crystal & space group & system & method & magnetization M [μB/atom] \\
\hline
monoclinic Pt6Ni2Al(100) surface & C2/m, monoclinic & 8.1 Å film & DFT-r2SCAN & 0.41 \\